{"formula": "cyclo[CCHCHCHCH] adsorbed on Rh(111) precovered with 3.0 I per nm²", "case": "1.01 nm² cell", "xc": "rev-vdW-DF2", "nearest-neighbour C_ads–Rh_surf distance [Å]": 2.06, "maximum C-C bond length within the adsorbate [Å]": 1.48, "intra-adsorbate C–H bond length [Å]": 1.09}
{"formula": "electron-induced loss of a singly charged chlorine cation from gas-phase MoO₂ClBr leaving neutral MoO₂Br and 2 free electrons", "xc": "CCSD(T)//ωB97X-D3(BJ)", "remark": "not checked against measurements; some of this molecule's thresholds have a large triples correction", "thermochemical onset at 0 K [eV]": 17.09}
{"formula": "amorphous 4:2:3 indium-gallium-zinc oxide", "case": "In atom (bonded to 5 O at 2.04 to 2.18 Å), defect-free, quenched sample 1", "xc": "r2SCAN with semicore states", "remark": "such values missed their lab check, which had only other elements; a learned potential made the glass", "QCC C_Q for In-115 [MHz]": 327}
{"formula": "bare bixbyite In2O3(111)", "case": "1.78 nm² cell", "xc": "HSE06//r2SCAN+rVV10", "energy of the highest occupied electronic state in the slab's upper half, with the vacuum level at zero [eV]": -7.18, "E_CBM − E_vac for the slab's top half [eV]": -4.80}